First-principles data

* GaS (gallium monosulfide), neutral S-site vacancy in a sheet, 36-atom simulation cell: GGA-PBEsol height between the outermost atoms 4.868 Å, mean outward shift of the defect site's first shell of neighbours -0.241 Å, largest shift of a host atom 0.286 Å
* TiZrPTe2, neutral Te-on-P antisite (next to 4 Ti and 2 Zr) in a sheet, 20-atom cell: GGA-PBE height between the outermost atoms 6.864 Å, mean outward shift of the defect site's first shell of neighbours 0.219 Å, largest shift of a host atom 0.229 Å
* Mo2S3Se, P substituting for S (site 2 of 3) in a sheet, 8.33% P: r²SCAN height between the outermost atoms 3.260 Å, mean distance from the doped site to its 3 nearest neighbours 2.382 Å, change in area per atom 0.949 %
* BaHCl (barium hydride chloride), film, in (100) orientation,, ≈9 Å thick, Ba → Ca substitution at the outermost Ba sites: GGA-PBEsol height between the outermost atoms 6.293 Å, distance from a replaced site to the nearest atom of the rest of the film 2.188 Å
* CdCl2, neutral Cd vacancy in a sheet, under +0.8% of biaxial strain in its plane, 36-atom cell: GGA-PBEsol height between the outermost atoms 2.929 Å, mean outward shift of the defect site's first shell of neighbours 0.152 Å, largest shift of a host atom 0.159 Å
* Ga4Te2SeS, Ge replacing Ga (next to 1 Ga, 1 S and 2 Te) in a sheet, with 12.5% germanium: GGA-PBEsol height between the outermost atoms 5.206 Å, mean distance from the doped site to its 4 nearest neighbours 2.587 Å, change in area per atom 0.956 %
* BP (boron monophosphide), neutral antisite B on the P sublattice in a sheet, 32-atom simulation cell: GGA-PBE height between the outermost atoms 0.000 Å, mean outward shift of the defect site's first shell of neighbours -0.127 Å, largest shift of a host atom 0.127 Å
* Sb2Se2Te, Si replacing Sb (next to 6 Se) in a sheet, doped with 12.5% silicon, biaxially strained in-plane by -1.6%: LDA height between the outermost atoms 6.973 Å, mean distance from the doped site to its 6 nearest neighbours 2.620 Å, change in area per atom 0.000 %
* WSeTe, Nb replacing W in a sheet, with 14.3% niobium: GGA-PBE height between the outermost atoms 3.510 Å, mean distance from the doped site to its 6 nearest neighbours 2.688 Å, change in area per atom 1.390 %
* Sn3SSe5, neutral Sn vacancy (next to 6 Se) in a sheet, 27-atom cell: GGA-PBEsol height between the outermost atoms 3.588 Å, mean outward shift of the defect site's first shell of neighbours 0.178 Å, largest shift of a host atom 1.115 Å
* YCI, Cl replacing C in a sheet, with 12.5% chlorine: GGA-PBE height between the outermost atoms 7.126 Å, mean distance from the doped site to its nearest neighbour 1.886 Å, change in area per atom 2.401 %
* ZnSe (zinc monoselenide) [P4/nmm], nanosheet, 4 layers thick: PBE+D3(BJ) (remark: doubtful) height between the outermost atoms 18.67 Å, mean spacing of the layers 5.224 Å